With RPBE, we obtain for Ge diffusion along the (11-22)[1-100] symmetric tilt grain boundary in hcp Ru (remark: the same calculation in r2SCAN missed its lab check) an E$_a$ along [1$\bar{1}$00], with any defect formation energy included of 3.59 eV, an E$_a$ along [11$\bar{2}$$\bar{3}$], with any defect formation energy included of 3.28 eV, a change in diffusion activation energy from bulk to boundary (direction of lowest activation energy) of -0.88 eV and a Q$_{gb}$ − Q$_v$ + E$_{seg}$ (minimum over directions, E$_{seg}$ < 0 for segregation) of -1.22 eV.
Calculations on F diffusion along the Σ3 (112)[1-10] symmetric tilt grain boundary in bcc Mo with r2SCAN (remark: this method missed its lab check) yield an E$_a$ along [1$\bar{1}$0], with any defect formation energy included of 0.86 eV, an E$_a$ along [11$\bar{1}$], with any defect formation energy included of 1.01 eV, a change in diffusion activation energy from bulk to boundary (direction of lowest activation energy) of 0.29 eV and a Q$_{gb}$ − Q$_v$ + E$_{seg}$ (minimum over directions, E$_{seg}$ < 0 for segregation) of -0.69 eV.